Simulation summary

the elementary step Mo(NH2)Cl* → Mo(HCl)(NH)* on β-Mo2N(001) with Mo/N termination was studied in rev-vdW-DF2 (remark: this method missed its lab check; the program warned about an electronic state), where its activation barrier from the adsorbed reactant equals 2.69 eV. BaPd2P4 (I4/mmm) (r2SCAN-optimized geometry) was studied in LAK, where its product ρλ of resistivity and mean free path (constant mean free path, along a) equals 31.1 ×10⁻¹⁶ Ω m², its product ρλ of resistivity and mean free path (constant mean free path, along c) equals 40.1 ×10⁻¹⁶ Ω m² and its product ρλ of resistivity and mean free path (constant mean free path, from the conductivity's mean over directions) equals 33.6 ×10⁻¹⁶ Ω m². Within PBE0-D3(BJ)//ωB97X-D3(BJ), the gas-phase dissociation InMe3(OMe2) → InMe3 + Me2O (remark: not checked against measurements) is found to have a bond dissociation energy at 0 K of 0.47 eV. Within HSE06, sulfur adatom on a free-standing trigonal-prismatic (2H) WSe2 monolayer (remark: the same atoms are lower as another defect; such sites, shapes and spins missed their lab check) is found to have a height of the S atom above the sheet's outer atomic plane (charge -1) of 2.21 Å and a Bader charge of the S atom (charge -1) of -0.55 e. Within RPBE//r2SCAN+rVV10, the etch step *NbCl2 + *Cl → NbCl3(g) (the Nb is an adatom, and takes Cl from the terrace) on Nb(110) with 3.3 Cl/nm² on the terrace (simulation cell with a 1.23 nm² cross-section parallel to the surface) (remark: not checked against measurements; the open-shell product is less sure) is found to have an overall barrier (largest rise from any state to a later one, desorption included) of 3.35 eV. Within vdW-DF2, N2 adsorbed on TiN(111), with a full layer of O in the places of the next N (coverage 1.08 per nm², intact) (remark: not checked against measurements; an idealized termination) is found to have an adsorption energy (negative if bound) of -0.12 eV. An O atom (bonded to 2 In, 1 Ga and 1 Zn at 1.82 to 2.53 Å) in amorphous InGaZnO4 with a low mass density of 5.24 g cm⁻³ (pristine structure from quench run 8) was studied in LAK on r2SCAN geometries (remark: such values missed their lab check; a learned potential made the glass), where its quadrupole coupling C_Q of ¹⁷O equals -1.96 MHz. Within r²SCAN, boron interstitial in amorphous W2N (starting positions at the largest voids, after relaxation, mean over sites) (remark: this method missed its lab check; a learned potential made the glass; the glass settled further at some sites; other atoms move most in some hops; some hops don't start from their lowest state; a lower path may be missing; single hops understate the barrier to diffusion) is found to have a barrier of the easiest single hop of 1.14 eV and a solution energy at the easiest hop's saddle (against bulk B) of 1.34 eV.